## LaCuO2(01-12)/WS2(0001) heterointerface
r²SCAN+rVV10 with HSE06 band edges results
hole barrier from LaCuO2 into WS2: -0.07 eV
electron barrier from WS2 into LaCuO2: 2.24 eV

## P63mc InN(11-20) on I41/amd NbBO4(100)
r²SCAN+rVV10 with HSE06 band edges results
hole barrier from InN into NbBO4: 2.06 eV
electron barrier from NbBO4 into InN: -1.56 eV